DFT results

We ran r²SCAN on HfNb₄Si₂Sb (I4/mcm, #140) and found that its magnetic moment is 0.00 Bohr magnetons per atom.
We ran r²SCAN on a (110)-oriented surface of lithium nitride (Li₃N) (Pm3̄n, #223) and found that its surface energy is 0.04 J/m².
When a (103)-oriented surface of Ni-Pd-Pt-Al compound NiPd₄Pt₈Al (P4/mbm, #127) is calculated with PET-MAD, on structures that it relaxed and DFT didn't (remark: on (103), O next to Al and Pt, H to Pt), the MLIP energy of adjacent coadsorbed H₂O fragments (MLIP-relaxed structures) is -0.72 eV.
When TlIn₇P₈S₃₂ (I4̄, #82) is calculated with DD-r2SCANH with spin-orbit coupling, the calculated electronic band gap is 3.25 eV.